DFT results

When C20H17N3 (space group P21) is calculated with r²SCAN+rVV10, the formation energy per atom is 0.02 eV per atom.
When AgSe2O5 (space group C2/c) is calculated with r²SCAN+rVV10, the G-modulus is 14.8 GPa, the Young's modulus (Y) is 37.6 GPa, the lateral contraction ratio ν is 0.27, the density is 4.82 g cm⁻³, the bulk modulus (K) is 26.8 GPa and the universal anisotropy factor AU is 0.79.